{"formula": "matlockite-type BaHBr", "case": "element: H, temperature: 900, vacancies: 2", "xc": "PET-MAD, by classical dynamics", "H diffusion activation energy E_a (2% of H sites vacant, MD with a universal MLIP) [eV]": 0.80}